the Al-decorated O vacancy (2 adjacent Hf replaced with 2 Al) in the vicinity of the a-HfO2-on-a-SiO2 interface (d_int = 1.2 Å (in a-HfO2, from interface #1)) was studied in HSE06 hybrid DFT (remark: one site in one model; one charge is only metastable; the glass itself may hold the carrier; includes a wider rearrangement of the stack; this method missed its lab check), where its (+1/0) charge transition level above the VBM of amorphous HfO2 equals -0.70 eV.